PW91 gives a nanosheet of Sr2CuO2I2 a calculated bandgap energy of 0.00 eV.
HSE06@PBE gives MgGa2GeN4 [I-4] (biaxial ε_∥ = -0.75%, (001) plane) a calculated bandgap energy of 3.30 eV.
DFT-LDA predicts that Al3As2Sb [Cm] (+3% equibiaxial strain in (001), other strain components zero) has a calculated bandgap energy of 1.11 eV.
PBE0@PBE gives GeBiSbSe4 [Cm] a calculated bandgap energy of 0.75 eV.
GGA-PBEsol gives sodium niobium oxide (NaNbO3) [Amm2] a calculated bandgap energy of 2.02 eV. In the lab, NaNbO3 (Pbcm) shows a band gap of 3.4 eV (photoconductivity).
DFT-LDA gives AuCuFe2Bi2 [P-4m2] a calculated bandgap energy of 0.00 eV.
GW (G0W0 from PBE) gives Tl2TeCl6 [Fm-3m] (-1% strain applied along the [001] axis) a calculated bandgap energy of 3.26 eV.
HSEsol gives CrHf4NbN6 [P-3m1] (-1.2% strain applied along the [0001] axis) a calculated bandgap energy of 0.00 eV.
GGA-PBE predicts that Ba2SrTi3O9 [P3m1] (-1% strain applied along the [1-100] axis) has a calculated bandgap energy of 2.28 eV.
r²SCAN gives YLuO3 [P3m1] a calculated bandgap energy of 4.90 eV.
PBE+D3 predicts that cubic Rb3Bi [Fm-3m] (remark: doubtful: the gap is so narrow that the bands may be crossed or inverted) has a calculated bandgap energy of 0.05 eV.
r²SCANh predicts that In2GaAlAs4 [R3m] has a calculated bandgap energy of 0.87 eV.